{"formula": "In₃GaS₄", "sg": "Cm", "xc": "rev-vdW-DF2", "formation energy [eV per atom]": -0.61}
{"formula": "YAuAl", "sg": "Pnma", "xc": "r²SCAN+rVV10", "remark": "doubtful: it includes the strain energy of another functional's geometry", "formation energy [eV per atom]": -0.90}
{"formula": "La4InSnGe4", "sg": "P4/m", "xc": "MS2", "remark": "doubtful: it includes the strain energy of another functional's geometry", "formation energy [eV per atom]": -0.86}
{"formula": "GaAlP2", "sg": "P21/m", "xc": "DFT-r2SCAN", "formation energy [eV per atom]": -0.41}
{"formula": "Ca5Pt2", "sg": "C2/c", "xc": "vdW-DF3-opt1", "remark": "doubtful: it includes the strain energy of another functional's geometry", "formation energy [eV per atom]": -0.73}
{"formula": "Zr₄TiIn₅", "sg": "P4/mmm", "xc": "PET-OMAD-S (machine-learned potential)", "formation energy [eV per atom]": -0.35}
{"formula": "Zr₂PtSi₂Ge", "sg": "Pmn2₁", "xc": "r²SCAN+SOC", "remark": "doubtful: it includes the strain energy of another functional's geometry", "formation energy [eV per atom]": -0.83}
{"formula": "Mo₂ReS₅Te", "sg": "Cm", "case": "isolated sheet, 1 layer thick", "xc": "r²SCAN+D3(BJ)-ATM+SOC", "remark": "doubtful: it includes the strain energy of another functional's geometry", "formation energy [eV per atom]": -0.66}
{"formula": "CsBr₂", "sg": "C2/m", "xc": "r²SCAN+D3(BJ)-ATM+SOC", "formation energy [eV per atom]": -1.57}
{"formula": "Ti₅Co", "sg": "P6₃/mmc", "xc": "SevenNet-l3i5 (machine-learned potential)", "formation energy [eV per atom]": -0.09}
{"formula": "Hf3Se4Te2", "sg": "C2/m", "xc": "optB88-vdW", "remark": "doubtful: it includes the strain energy of another functional's geometry", "formation energy [eV per atom]": -1.26}
{"formula": "Zr₂HfTaC₂N₂", "sg": "C2/m", "xc": "PET-MAD-S 1.6 (machine-learned potential)", "formation energy [eV per atom]": -1.43}
{"formula": "V₄Pd₃", "sg": "P6/mmm", "xc": "RPA@r²SCAN", "formation energy [eV per atom]": -0.06}
{"formula": "CaMgIn", "sg": "Pnma", "xc": "SCAN+rVV10", "remark": "doubtful: it includes the strain energy of another functional's geometry", "formation energy [eV per atom]": -0.46}
{"formula": "LaPdP", "sg": "P6₃/mmc", "xc": "DFT-PBEsol", "formation energy [eV per atom]": -1.34}
{"formula": "NaFeP", "sg": "P4/nmm", "xc": "WC", "remark": "doubtful: it includes the strain energy of another functional's geometry", "formation energy [eV per atom]": -0.52}
{"formula": "HfMo2Ti2S5Se5", "sg": "Cm", "xc": "BEEF-vdW", "remark": "doubtful: it includes the strain energy of another functional's geometry", "formation energy [eV per atom]": -0.93}
{"formula": "Ba₂NiPtO₆", "sg": "P3m1", "xc": "optB88-vdW", "remark": "doubtful: it includes the strain energy of another functional's geometry", "formation energy [eV per atom]": -1.90}
{"formula": "Li₂ZnGeO₄", "sg": "Pmn2₁", "xc": "DFT-HSE06", "formation energy [eV per atom]": -1.95}
{"formula": "HfSe₂", "sg": "R-3m", "xc": "rVV10", "formation energy [eV per atom]": -1.27}
{"formula": "TaMo", "sg": "C2/m", "xc": "DFT-r2SCAN", "formation energy [eV per atom]": -0.17}
{"formula": "LaLuW₃O₁₂", "sg": "Cc", "xc": "LAK", "remark": "doubtful: it includes the strain energy of another functional's geometry", "formation energy [eV per atom]": -2.94}
{"formula": "PtAsN", "sg": "P2₁3", "xc": "PET-OMAD-S (machine-learned potential)", "formation energy [eV per atom]": 0.00}
{"formula": "In₂AlGaS₃Se", "case": "isolated sheet", "xc": "DFT (LDA)", "remark": "doubtful: it includes the strain energy of another functional's geometry", "formation energy [eV per atom]": -0.64}